Computed values

hexagonal NaSrSb in P-62m by r2SCAN => crystallographic density Dx 4.03 g/cm³, E_compound − E_competing phases -76 meV atom⁻¹, cohesive energy 2.84 eV per atom
hexagonal holmium hydroxide by r2SCAN => crystallographic density Dx 6.08 g/cm³, E_compound − E_competing phases -12 meV atom⁻¹ [measured: density 6.02 g/cm³]